We ran transition-state theory on rev-vdW-DF2//r2SCAN+rVV10 (no better than guessing on published processes) on the initial uptake of tricarbonyl(cycloheptatriene)molybdenum after the inhibitor (dimethylamino)trimethylsilane (100 Pa; a full layer wherever it stays) on bare TiN(100) versus amorphous SiO2 with 4.1 OH per nm² (precursor partial pressure 10 Pa) (remark: this method missed its lab check on sticking probabilities; first steps on ideal surfaces, not a film's selectivity; one patch of a glass that a learned potential made; the slab has a lower form; this approach missed its lab check on selectivity; uptake on SiO2 is rough; uptake on TiN(100) may be too high) and found that its decades of uptake selectivity, TiN(100) over SiO2, at 150 °C is 26.8.